* PtP2S6 in C2, #5, O atom occupying a S lattice site (OS), Wyckoff 4c, x = 0.24, y = -0.0, z = 0.76: r2SCAN+rVV10 with HSE06 band edges zero phonon line (hole capture at charge -1) 1.49 eV, relaxation energy (hole capture at charge -1) 0.48 eV, mean phonon energy (hole capture at charge -1) 22 meV, lower bound on the Huang Rhys factor (hole capture at charge -1) 21.6, classical barrier to nonradiative capture (hole capture at charge -1) 0.54 eV, emission peak if radiative (hole capture at charge -1) 1.02 eV
* chalcopyrite CdSnP2 in I-42d, #122: r2SCAN+rVV10 nearest neighbours (Sn–P) 2.52 Å, nearest neighbours (Cd–P) 2.56 Å